{"compound": "Al7BN8", "space_group": "Cm", "system": "Gd on Al's site, an ordered alloy, on the 4b site with 4 N neighbours at a mean 1.90 Å", "method": "DD-RSH-CAM", "remark": "the carriers may be the host's own; 4f levels left out", "(0/2+) transition level above the valence band [eV]": 1.43, "(0/2+) transition level below the conduction band [eV]": 4.46, "(1−/0) acceptor level above the valence band [eV]": 4.70, "(1−/0) acceptor level below the conduction band [eV]": 1.20}
{"compound": "Al3InP4", "space_group": "P-43m, no. 215", "system": "C-on-In substitution, ordered phase of the alloy", "method": "DD-RSH-CAM", "remark": "a charge may not be stable; this method missed its lab check", "(0/1+) donor level above the valence band [eV]": 1.79, "(0/1+) donor level below the conduction band [eV]": 0.76, "(1−/0) acceptor level above the valence band [eV]": 1.87, "(1−/0) acceptor level below the conduction band [eV]": 0.68}
{"compound": "AlGaSb2", "space_group": "P-4m2, no. 115", "system": "P-on-Ga substitution, ordered phase of the alloy", "method": "DD-RSH-CAM", "remark": "spin-orbit coupling matters here, and is left out", "(0/1+) donor level above the valence band [eV]": 0.58, "(0/1+) donor level below the conduction band [eV]": 0.58}
{"compound": "monoclinic HfO2", "space_group": "P2_1/c, no. 14", "system": "H–W defect pair (H_i–W_Hf), total magnetization (μB): 2 for q = +1, 1 for q = 0, metastable minimum for q = +1", "method": "r2SCAN meta-GGA", "remark": "the spin is unsure; this method missed its lab check", "(0/1+) donor level above the valence band [eV]": 2.51, "(0/1+) donor level below the conduction band [eV]": 2.07}